We ran vdW-DF3-opt2 on Mg2CoZn2Hg (C2/m) and found that its volume is 16.3 Å³ per atom. We ran r2SCAN on Y2AlSi2 (#71) (biaxial ε∥ = -0.5%, (001) plane) and found that its lowest optical phonon at the zone centre (negative if imaginary) is 146.4 cm⁻¹. We ran r2SCAN on CsAcF4 (P4/mmm) (+3% uniaxial strain along [001], other dimensions held) and found that its energy relative to the unstrained cell is 4.431 meV/atom and its uniaxial stress, positive in tension is 2.184 GPa. We ran r2SCAN on TlPF6 (#166) (biaxial ε∥ = -0.8%, (0001) plane) and found that its calculated smallest direct gap is 6.670 eV. We ran r2SCAN+D3(BJ) on rhombohedral BaBiO3 (under uniaxial strain of +1.6% in the [0001] direction) and found that its energy relative to the unstrained cell is 1.683 meV/atom and its uniaxial stress, positive in tension is 2.034 GPa. We ran MGGAC on CdZn2SSe2 (#8) and found that its calculated smallest direct gap is 2.285 eV. We ran PBEsol on KRb2TeF (#123) and found that its lowest optical phonon at the zone centre (negative if imaginary) is 50.99 cm⁻¹, its mean electronic relative permittivity is 3.835, its long-wavelength refractive index (mean over directions) is 1.958 and its birefringence (extraordinary less ordinary index) is -0.003. When Ba5SeS3Te (Cm) is calculated with WC (remark: doubtful: it includes the strain energy of another functional's geometry), the formation energy is -2.01 eV per atom.